LDA gives KLaTi2O6 [P4/mmm] (+3.6% shear strain between [100] and [001]) a strain energy of 5.059 meV/atom and a shear stress σ_s of 3.874 GPa.